Simulation summary

Task: estimate the PBEsol result for a thin film exposing the (001) face of Co1 Ge1 Ni1 Si1 (~9 Å thick, indexed on the ordered crystal's axes, outermost Co replaced by Ir).
Answer: electron work function 4.6 eV